Simulation summary

* sodium iron titanium sulfide NaFeTiS4 (Cm, #8), at 2.5 gigapascals: r2SCAN (remark: doubtful: the cell isn't fully relaxed) magnetic moment 0.14 μB/atom
* ordered Ga0.8Al0.2As (I-4, #82): M06-2X calculated minimum direct energy gap 4.367 eV [measured: Ga0.8Al0.2As (alloy, F-43m): band gap 1.76 eV (film, low temperature, -400 mV bias, photocurrent onset)]
* Au3Cu2Sn (R32): PBEsol (remark: without LO-TO splitting) highest Γ-point phonon frequency 216 cm⁻¹
* CaAl2Te4 (P4/nbm), -0.5% biaxial strain in the (001) plane: r2SCAN V/N 31.8 Å³/atom
* CaBePH (P3m1, #156): PBEsol V/N 13.1 Å³/atom
* CuAgGa2S2Se2 (P1, #1), lattice fixed to that of CuAgIn2S2Se2: r2SCAN calculated minimum direct energy gap 0.421 eV
* Mg-Hf-Zr compound Mg3Hf4Zr2 (P-1, #2), at 3 gigapascals: HISS calculated band gap Eg 0.00 eV
* yttrium silver telluride YAgTe2 (P-421m, #113): PBEsol (remark: without LO-TO splitting) highest Γ-point phonon frequency 177 cm⁻¹
* Lu-Ir-Au compound LuIr4Au (F-43m, #216): PBEsol νH 0.372, longitudinal sound speed in the polycrystalline material 4.173 km/s, S-wave velocity of the polycrystalline material 1.882 km/s, Debye temperature from elastic constants 248.0 K
* Cd2Sn2AsP3 (C2): DD-r²SCANH calculated minimum direct energy gap 0.961 eV
* Cu2Sb-type MnAlGe (P4/nmm, #129), [001] axis strained uniaxially by -1%: vdW-DF-cx magnetic moment 0.67 μB/atom [measured: unstrained MnAlGe (Cu2Sb type, P4/nmm): saturation moment per atom 0.567 μB (spontaneous moment)]
* silver lead bromide AgPbBr3 (Pm, #6), under biaxial strain of +1.2% in the (001) plane: r²SCAN+rVV10 strain-induced change in total energy 0.860 meV atom⁻¹, direction-averaged in-plane stress σip (positive for tension) 0.314 GPa
* ordered Ga0.125Al0.875Sb (P3m1, #156): PBEsol E_form -0.11 eV/atom
* HgAg2SiS4 (I-42m, #121): PET-OMAD-S (machine-learned potential) (remark: without LO-TO splitting) highest Γ-point phonon frequency 495 cm⁻¹
* ZrO2 (P42/nmc), +1% uniaxial strain along [001]: PBEsol lowest zone-center optical phonon frequency (negative if imaginary) 105.5 cm⁻¹, κl,avg (300 K) 5.115 W/m-K, κL perpendicular to c at 300 K 5.719 W/m-K, lattice thermal conductivity in the c direction at 300 K 3.906 W/m-K, average lattice thermal conductivity of the isotopically pure crystal at 300 K 5.132 W/m-K [measured: unstrained ZrO2 (P42/nmc): thermal conductivity 2.3 W/(m K) (TZP ceramic); unstrained ZrO2 (tetragonal, P42/nmc): thermal conductivity 2.5 W/(m K) (ceramic, 293 K, Y2O3-stabilised (Y-TZP))]
* ordered Mg0.2Cd0.8O (I-4, #82): PBEsol G_VRH 20.78 GPa, E_VRH 58.57 GPa, single-crystal elastic constant C11 128.7 GPa, single-crystal elastic constant C12 91.93 GPa, single-crystal elastic constant C13 101.8 GPa
* aluminum antimonide AlSb (F-43m, #216), under biaxial strain of -1.5% in the (110) plane: GLLB-SC calculated band gap Eg 1.72 eV [measured: unstrained AlSb (sphalerite, F-43m): band gap 1.58 eV (300 K, indirect)]
* Sc3SbSe2 (Immm, #71), at 0.5 gigapascals: HSE12s V/N 21.7 Å³/atom
* zirconium molybdenum carbide ZrMoC2 (R3m, #160): r2SCAN density 6.070 g/cm^3, ⟨dNN⟩ 2.064 angstrom, unit-cell parameter a 3.461 angstrom, lattice constant c 33.42 angstrom, average of the 4 shortest interatomic distances from the Mo site 2.040 angstrom
* Ta-Ir-Cu-Au compound Ta3Ir6CuAu2 (Immm, #71): MACE-MPA-0 (machine-learned potential) G_VRH 112.3 GPa, E_VRH 297.3 GPa, highest zone-center phonon frequency of the computed cell 183.6 cm⁻¹, enthalpy of mixing ΔH_mix from the I4/mmm end members TaIr2Cu and TaIr2Au -2.921 meV atom⁻¹, νH 0.323, longitudinal sound speed in the polycrystalline material 4.709 km/s
* CuGaTeSe (Cc, #9): PBEsol E_form -0.34 eV/atom
* RuNO2F6 (Cmmm, #65), at 6 gigapascals: rVV10 (remark: doubtful: it relaxed to a cell whose proportions differ from the given one's by over 8%) V/N 11.2 Å³/atom
* Ruddlesden-Popper Sr3Fe2O6, under +4.5% shear between [001] and [110]: MS0 (remark: not the ground state) magnetic moment 0.85 μB/atom
* chalcopyrite CuAlSe2 (I-42d, #122): HSE06 calculated band gap Eg 2.30 eV [measured: band gap 2.67 eV (chalcopyrite)]
* SrLaS2F (P4/nmm, #129): r2SCAN E_form -2.96 eV/atom
* titanium platinum oxide TiPtO4 (I41md, #109): SG4 single-crystal elastic constant C13 204.1 GPa, single-crystal elastic constant C33 408.8 GPa, single-crystal elastic constant C44 94.80 GPa, νH 0.351, longitudinal sound speed in the polycrystalline material 6.612 km/s, S-wave velocity of the polycrystalline material 3.168 km/s
* Sc-Ti-Au compound ScTiAu2 (P4/mmm, #123): PBEsol+DMFT maximum long-time d-shell magnetic moment in the paramagnetic phase 0.814 μB, maximum instantaneous local moment of a d shell 1.805 μB, m*/m_band 1.594
* scandium gallium nitride ScGa2N3 (Immm, #71): PBEsol E_form -0.80 eV/atom
* ordered GeS0.5Te0.5 (Cm, #8), under biaxial strain of +0.5% in the (100) plane: SevenNet-l3i5 (machine-learned potential) (remark: doubtful: it relaxed to a cell whose proportions differ from the given one's by over 8%) strain-induced change in total energy 0.238 meV atom⁻¹, direction-averaged in-plane stress σip (positive for tension) 0.319 GPa
* Li2CdGeSe2Te2 (Fmm2, #42), under biaxial strain of +2% in the (010) plane: r2SCAN (remark: without LO-TO splitting) highest Γ-point phonon frequency 339 cm⁻¹
* InGaB2As3Sb (Cm): optB88-vdW electronic DOS in a window of about ±0.2 eV centered on the Fermi energy 0.055 states/eV per atom
* Ca2TeI2 (R-3m, #166): rVV10 E_form -1.87 eV/atom